Calculated properties

Task: estimate the r2SCAN on HSE06 geometries result for the $\mathrm{Al_{Zr}}$-$\mathrm{Sc_{Zr}}$ complex in monoclinic zirconium dioxide [P2$_{1}$/c, no. 14] (charge -1, spin 1/2, about C1 symmetry, nucleus: Zr with 7 O at 2.06 to 2.31 Å, 4.01 Å from the atom with the most spin) (remark: this charge is never the stable one; the isotropic part is numerically unsure by about 3 MHz; the isotropic part lacks core polarization; in a test radical the isotropic part was over 25% off the all-electron value).
Answer: isotropic ⁹¹Zr hyperfine coupling a -0.55 MHz